According to HSE06 on r²SCAN geometries, an O atom (neighbours In at 2.10 Å (which has 6 O), In at 2.22 Å (4 O), In at 2.32 Å (6 O), In at 2.36 Å (6 O); 2.91 Å from the defect) at an O vacancy with one H 2.4 Å away (charge 0; as H on metal; the missing O was bonded to 1 In and 2 Ga; the metals nearest to the vacant site are In at 1.8 Å, In at 2.4 Å, Ga at 2.6 Å, Zn at 3.0 Å and Ga at 3.5 Å) in amorphous In-Ga-Zn oxide (In:Ga:Zn = 2:1:1) (remark: a learned potential made the glass; this form is never the stable one in HSE06) has a site-projected s spin magnetisation (PAW sphere) of 0.008 electrons and a l = 1 projected spin population in the atom's PAW augmentation sphere of 0.123 electrons.

According to HSE06 on r²SCAN geometries, an O atom (neighbours Zn at 1.90 Å (which has 4 O), In at 2.00 Å (3 O), In at 2.07 Å (5 O); 3.54 Å from the defect) at an O vacancy holding one H (charge 0; as H on metal; the missing O was bonded to 1 In and 3 Zn; nearest metals Zn at 1.9 Å, Zn at 2.1 Å, Zn at 2.3 Å, In at 2.5 Å and Ga at 3.7 Å) in amorphous InGaZnO4 (cooled at 270 K/ps) (remark: a learned potential made the glass; the structure isn't a minimum in HSE06; this form is never the stable one in HSE06) has a site-projected s spin magnetisation (PAW sphere) of 0.006 electrons and a l = 1 projected spin population in the atom's PAW augmentation sphere of 0.055 electrons.

At the r2SCAN level, an O atom (neighbours Zn at 1.93 Å (which has 3 O), Zn at 2.04 Å (4 O), Zn at 2.06 Å (5 O), In at 2.09 Å (5 O); 2.81 Å from the defect) at an O vacancy with one H 2.3 Å away (charge 0; as H on metal; the missing O was bonded to 1 In and 3 Zn; the metals nearest to the vacant site are Zn at 1.7 Å, Zn at 1.8 Å, Zn at 1.8 Å, In at 2.3 Å and Ga at 3.6 Å) in amorphous InGaZnO_x (In/Ga/Zn molar ratio 1/1/4) (remark: a learned potential made the glass; it may ionize in a larger cell; this form is never the stable one in HSE06) shows a site-projected s spin magnetisation (PAW sphere) of 0.005 electrons and a l = 1 projected spin population in the atom's PAW augmentation sphere of 0.053 electrons.

According to LAK on r²SCAN geometries, a Zn atom (neighbours O at 1.87, 1.93 and 1.99 Å; nearest metal Ga at 3.06 Å; 2.1 Å from the defect) at an O vacancy with one H 3.0 Å away (charge 0; as H on metal; the missing O was bonded to 2 Ga and 1 Zn; the metals nearest to the vacant site are Zn at 2.1 Å, In at 2.1 Å, In at 2.5 Å, Ga at 3.2 Å and Ga at 3.6 Å) in amorphous InGaZnO_x (In/Ga/Zn molar ratio 2/3/1) (remark: a learned potential made the glass; this form is never the stable one in HSE06) has a site-projected s spin magnetisation (PAW sphere) of 0.003 electrons, a l = 1 projected spin population in the atom's PAW augmentation sphere of 0.011 electrons and a d-projected spin population within the atomic PAW sphere of 0.014 electrons.